Simulation summary

O adatom on clean Pt(111), coverage of 0.94 nm⁻² by r²SCAN+rVV10 (remark: the program warned about an electronic state) → adsorbate net charge from Bader analysis -0.75 e, ΔΦ 0.04 eV, adsorbate magnetic moment, Hirshfeld spin analysis, magnitude 0.00 Bohr magnetons
NH3 adsorbed on bare NiSi(010), in the setting Pnma, whose b is the shortest axis, coverage 0.89 per nm², intact by r²SCAN+rVV10 (remark: the thin slab distorts; the surface is metastable, as it has a lower form) → adsorbate net charge from Bader analysis -0.02 e, ΔΦ -0.82 eV
CH₃CNC on Ru(10-15) by rev-vdW-DF2 → q_ads (Bader) -0.76 e, adsorbate-induced work function change, one adsorbate per 1.35 nm² -0.15 eV, highest-frequency harmonic mode of the adsorbate 3032 1/cm
Ta(CH₃O)₃(NH₂)_ad on N-term. ε-TaN(10-11) by rev-vdW-DF2 → q_ads (Bader) -0.49 e, adsorbate-induced work function change, one adsorbate per 1.12 nm² -1.18 eV, highest-frequency harmonic mode of the adsorbate 3455 1/cm